According to r2SCAN+D3(BJ), the (100) surface of LaPt3Sb in I4mm (12.5 Å film) has a surface energy σ of 1.41 J/m^2.

According to DFT-PBEsol, a neutral Hf monovacancy (site 3 of 3) in Hf₅Ga₂N₃ in R-3m (40-atom cell, from the pure elements) has a formation enthalpy of 2.93 eV.

According to DFT-HSE06, the (11-20) surface of Na2AgAuTe2 in P-6m2 (7.0 Å film) (remark: doubtful: it includes the strain energy of another functional's geometry) has a surface energy σ of 0.30 J/m^2.

According to DFT-r2SCAN, the (100) surface of HfFeP in Pnma (12.4 Å film) has a surface energy σ of 2.53 J/m^2.

At the DFT-r2SCAN level, Al-site Sn in Y₂CoAl in P4/mmm (1 in 8) shows a length of lattice vector a of 3.483 Å, a c of 7.244 Å, a mean dopant-site bond length (CN = 14) of 3.355 Å and a ΔV/V (per-atom volumes) of 0.847 %.

According to DFT-r2SCAN, Ti₂Nb₃CN₄ in P-6m2 has a length of lattice vector a of 2.957 Å and a c of 14.00 Å.

At the SevenNet-l3i5 (machine-learned potential) level, Ni₂Fe₂Co₂Pd in Pm shows a transverse sound velocity v_t of the polycrystalline aggregate of 2.608 km/s and a Θ_D (elastic) of 377.7 K.

At the EAM (force field) level, Ag₄Al in I4/m shows a VRH shear modulus G of 30.07 GPa, a Young's modulus (Voigt–Reuss–Hill average) of 81.82 GPa, an elastic stiffness coefficient c11 of 130.9 GPa, an elastic stiffness coefficient c12 of 77.56 GPa, an elastic stiffness coefficient c13 of 86.12 GPa and an elastic stiffness coefficient c33 of 119.3 GPa.

According to DFT-PBEsol, a neutral Th monovacancy in Li₂ThTl₂S₄ in C2/m (36-atom cell, from the pure elements) has a formation enthalpy of 8.05 eV.

At the DFT-r2SCAN level, Ir substituting for V in V3Co in Pm-3n (1 in 24) shows a N(E) within ~0.4 eV of E_F of 1.010 states/eV per atom.

At the DFT-r2SCAN level, LaAlGeO₅ in C2/c shows a length of lattice vector a of 6.677 Å, a cell parameter along the b axis of 8.913 Å and a c of 6.893 Å.

At the DFT-PBEsol level, the (11-20) surface of wurtzite copper hydride (4.2 Å film) shows an ionization energy of 4.67 eV.

According to DFT-PBEsol, a (100)-oriented film of WCo₂Ni (about 9 Å thick ({110} on the underlying tetragonal axes), with Ir for the outermost Co) has a N(E) within ~0.2 eV of E_F of 0.988 states/eV per atom.

According to SOGGA, In₂Al₅Sb₇ in I-4m2 has a calculated largest gap near E_F of 0.939 eV and a calculated E_gap (HOMO-LUMO) of 0.939 eV.

According to r2SCAN+rVV10, a freestanding sheet of GeAs₂Te₄ in R-3m (2 layers) has a mean NN distance of 2.869 Å, a vertical distance between the top and bottom atoms of 23.81 Å and an average layer spacing d_avg of 13.48 Å.

At the DFT-HSE06 level, the (101) surface of rutile molybdenum dioxide in P4₂/mnm (5.2 Å film) shows a maximum site-projected spin moment of 0.000 Bohr magnetons.